Formula & Theory & C-N bond length in the transition state (breaking bond) [Å] & Imaginary frequency of the transition state (magnitude, rigid slab) [1/cm] & q$_{Bader}$(ads) at the TS [e] & Zero-point energy correction to the forward activation energy [eV] \\
\hline
surface reaction CH$_{3}$NH* → CH$_{3}$* + NH* on θ-phase CuAl$_{2}$(101) (Al/Cu termination) & rev-vdW-DF2 & 2.24 & 477 & -1.31 & -0.17 \\